compound, symmetry, case, theory, remark, result
boron nitride (BN), F-43m, V(N)-Mg(B), DFT-HSE06, v_N can rearrange into a lower defect, pair binding energy for EF at the VBM (positive if bound) 3.18 eV; pair binding energy for EF at midgap (positive if bound) 3.30 eV; pair binding energy for EF at the CBM (positive if bound) 2.37 eV; pair binding energy for neutral defects (positive if bound) 7.34 eV
H1 O8 P2 Rb1 Zn2, P-1, "point defect Cl(O), 2i site at (0.46, 0.73, 0.98)", DD-RSH-CAM, -, (-1/+1) level relative to the valence band maximum 6.13 eV; (-1/+1) level's depth below the conduction band minimum 3.02 eV